Compound & System & Theory & Remark & Nuclear quadrupole interaction constant C_Q(¹¹⁵In) [MHz] \\
\hline
a-InZnO (In:Zn = 5:1) & In atom (bonded to 5 O; 2.69 Å from the defect) at interstitial H (charge +1; as a hydroxyl; nearest metals In at 2.5 Å, In at 2.6 Å, In at 2.7 Å, In at 2.8 Å and Zn at 2.9 Å) & LAK on r²SCAN geometries & such values missed their lab check, which had only other elements; a learned potential made the glass & -274 \\
amorphous In2O3 & In atom (bonded to 5 O; to 6 O without the defect; 2.45 Å from the defect) at an O vacancy holding two H (charge +2; as one H on metal and a hydroxyl; the missing O was bonded to 3 In; nearest metals In at 2.2 Å, In at 2.3 Å, In at 2.4 Å, In at 3.2 Å and In at 3.2 Å) & LAK on r²SCAN geometries & such values missed their lab check, which had only other elements; a learned potential made the glass & 234 \\
a-InGaO (In:Ga = 2:1) & In atom (bonded to 5 O at 2.01 to 2.63 Å), defect-free, quenched sample 8 & LAK on r²SCAN geometries & such values missed their lab check, which had only other elements; a learned potential made the glass & -337 \\